## splitting of H2* into 2 H* on Si-terminated tetragonal WSi2(112) with Cl precoverage of 9.6 per nm², A = 1.24 nm²
rev-vdW-DF2 results
remark: the barrier may be far too high, as the path may not begin at the reactant's lowest pose; the saddle has no imaginary mode on a rigid slab; the surface itself rearranges; counts from the reactant's rearranged layer; the search may have missed a lower arrangement of the layer; may include a further rebuilding of the surface; DFT didn't follow the whole path
H-H distance in the transition state (breaking bond): 0.77 Å
net Bader charge on the adsorbate in the transition state: -0.01 e
zero-point correction to the forward barrier: 0.07 eV